Simulation summary

The reaction O-Al(iBu)2* + NH3 → O-Al(iBu)(NH2)* + isobutane (co-reactant's ligand exchange; following O-H* + Al(iBu)3 → O-Al(iBu)2* + isobutane; the grafted Al is bonded to one O and one OH of the surface) on α-cristobalite SiO2(101) with 4.9 single silanols per nm² (1.63 nm² cell) was studied in transition-state theory on rev-vdW-DF2//r2SCAN+rVV10 (remark: r2SCAN+rVV10 missed its lab check on barriers; a barrierless path may exist), where its log10 reaction rate (s⁻¹ per free site, from the gas, 1 Torr, 200 °C) equals 4.7, its log10 reaction rate (s⁻¹ per free site, from the gas, 1 Torr, 300 °C) equals 4.3, its log10 reaction rate (s⁻¹ per free site, from the gas, 1 Torr, 400 °C) equals 4.0, its log10 of the rate constant (s⁻¹) for reaction from the adsorbed state at 100 °C equals 2.7, its log10 of the rate constant (s⁻¹) for reaction from the adsorbed state at 200 °C equals 4.8 and its log10 of the rate constant (s⁻¹) for reaction from the adsorbed state at 300 °C equals 6.2.
The reaction GeCl2(g) + Cl* → GeCl3* (insertion in a surface bond) at a surface Ge atom on chlorine-covered germanium (111) surface (1.25 nm² surface cell) was studied in transition-state theory on rev-vdW-DF2//r2SCAN+rVV10 (remark: not checked against measurements), where its base-10 logarithm of the per-site rate (s⁻¹, per free site) of barrier crossing from the gas at 1 Torr and 300 °C equals -5.8, its base-10 logarithm of the per-site rate (s⁻¹, per free site) of barrier crossing from the gas at 1 Torr and 400 °C equals -4.8, its base-10 logarithm of the per-site rate (s⁻¹, per free site) of barrier crossing from the gas at 1 Torr and 500 °C equals -4.1, its log10 of the rate constant in s⁻¹ from the adsorbed state at 300 °C equals 3.2, its log10 of the rate constant in s⁻¹ from the adsorbed state at 400 °C equals 4.4 and its log10 of the rate constant in s⁻¹ from the adsorbed state at 500 °C equals 5.3.